Formula & Symmetry & Functional & Result \\
\hline
Ta2Si & Pnma & r²SCAN & Si-site V$_{zz}$ -2.24 ×10²¹ V/m²; Si quadrupolar asymmetry parameter η$_Q$ 0.81 \\
tetragonal Sc$_5$Zn$_4$Zr & P4/mmm & r²SCAN & Zr-site V$_{zz}$ 2.00 ×10²¹ V/m²; Zr quadrupolar asymmetry parameter η$_Q$ 0.00; absolute value of eQV_zz/h at the zirconium nucleus 8.51 MHz; highest NQR transition frequency for Zr 2.55 MHz \\
monoclinic RuSn$_2$Y$_2$ & C2/m & r²SCAN & Ru-site V$_{zz}$ 5.98 ×10²¹ V/m²; Ru quadrupolar asymmetry parameter η$_Q$ 0.04; absolute value of eQV_zz/h at the ruthenium nucleus 66.5 MHz; highest NQR transition frequency for Ru 19.9 MHz \\
tetragonal AgGaV & P4/nmm & r²SCAN & V-site V$_{zz}$ 3.27 ×10²¹ V/m²; V quadrupolar asymmetry parameter η$_Q$ 0.00; absolute value of eQV_zz/h at the vanadium nucleus 4.12 MHz; highest NQR transition frequency for V 0.882 MHz; Ag-site V$_{zz}$ -4.07 ×10²¹ V/m²; Ag quadrupolar asymmetry parameter η$_Q$ 0.00 \\
tetragonal BaPd$_2$Sr$_2$ & P4/mbm & r²SCAN & Ba-site V$_{zz}$ 8.76 ×10²¹ V/m²; Ba quadrupolar asymmetry parameter η$_Q$ 0.00; absolute value of eQV_zz/h at the barium nucleus 50.0 MHz; highest NQR transition frequency for Ba 25.0 MHz; Sr-site V$_{zz}$ 6.56 ×10²¹ V/m²; Sr quadrupolar asymmetry parameter η$_Q$ 0.03 \\
monoclinic As$_3$Fe$_2$Se & Pm & r²SCAN & Se-site V$_{zz}$ -10.7 ×10²¹ V/m²; Se quadrupolar asymmetry parameter η$_Q$ 0.53 \\
Pd13Te2 & P-1 & r²SCAN & Te-site V$_{zz}$ -5.90 ×10²¹ V/m²; Te quadrupolar asymmetry parameter η$_Q$ 0.61 \\
Ge2PrRu2 & I4/mmm, No. 139 & r²SCAN & Ru-site V$_{zz}$ 4.18 ×10²¹ V/m²; Ru quadrupolar asymmetry parameter η$_Q$ 0.00; absolute value of eQV_zz/h at the ruthenium nucleus 46.5 MHz; highest NQR transition frequency for Ru 14.0 MHz; Ge-site V$_{zz}$ 8.30 ×10²¹ V/m²; Ge quadrupolar asymmetry parameter η$_Q$ 0.00 \\
RbSnSb & R3m & r2SCAN+rVV10 & Rb-site V$_{zz}$ -3.58 ×10²¹ V/m²; Rb quadrupolar asymmetry parameter η$_Q$ 0.00; absolute value of eQV_zz/h at the rubidium nucleus 11.5 MHz; highest NQR transition frequency for Rb 5.77 MHz; Sn-site V$_{zz}$ -15.5 ×10²¹ V/m²; Sn quadrupolar asymmetry parameter η$_Q$ 0.00 \\
KAg2Br4 & C2/c & r2SCAN+rVV10 & K-site V$_{zz}$ -0.82 ×10²¹ V/m²; K quadrupolar asymmetry parameter η$_Q$ 0.90; absolute value of eQV_zz/h at the potassium nucleus 1.20 MHz; highest NQR transition frequency for K 0.675 MHz \\
monoclinic Ag$_4$P$_2$S$_7$ & C2/c & r²SCAN & P-site V$_{zz}$ 2.78 ×10²¹ V/m²; P quadrupolar asymmetry parameter η$_Q$ 0.33 \\
tetragonal LaNi$_4$Sn$_2$ & I4/mcm & r²SCAN & La-site V$_{zz}$ 18.1 ×10²¹ V/m²; La quadrupolar asymmetry parameter η$_Q$ 0.00; absolute value of eQV_zz/h at the lanthanum nucleus 90.2 MHz; highest NQR transition frequency for La 19.3 MHz; Ni-site V$_{zz}$ -1.90 ×10²¹ V/m²; Ni quadrupolar asymmetry parameter η$_Q$ 0.09 \\
orthorhombic AsCu$_2$Pd$_3$ & Cmmm & r²SCAN & As-site V$_{zz}$ 5.27 ×10²¹ V/m²; As quadrupolar asymmetry parameter η$_Q$ 0.08; absolute value of eQV_zz/h at the arsenic nucleus 39.7 MHz; highest NQR transition frequency for As 19.8 MHz \\
orthorhombic ordered Zr$_{0.5}$Ti$_{1.5}$Co & Cmcm & r²SCAN & Zr-site V$_{zz}$ 10.1 ×10²¹ V/m²; Zr quadrupolar asymmetry parameter η$_Q$ 0.78; absolute value of eQV_zz/h at the zirconium nucleus 43.2 MHz; highest NQR transition frequency for Zr 11.9 MHz; Co-site V$_{zz}$ 3.70 ×10²¹ V/m²; Co quadrupolar asymmetry parameter η$_Q$ 0.47 \\
monoclinic C$_7$H$_{13}$IO$_5$ & C2 & r2SCAN+rVV10 & I-site V$_{zz}$ 103 ×10²¹ V/m²; I quadrupolar asymmetry parameter η$_Q$ 0.08; absolute value of eQV_zz/h at the iodine nucleus 1721 MHz; highest NQR transition frequency for I 516 MHz \\
orthorhombic Al$_2$GaMgSr & Imm2 & r²SCAN & Sr-site V$_{zz}$ 2.54 ×10²¹ V/m²; Sr quadrupolar asymmetry parameter η$_Q$ 0.03; absolute value of eQV_zz/h at the strontium nucleus 18.7 MHz; highest NQR transition frequency for Sr 3.12 MHz; Mg-site V$_{zz}$ -1.08 ×10²¹ V/m²; Mg quadrupolar asymmetry parameter η$_Q$ 0.23 \\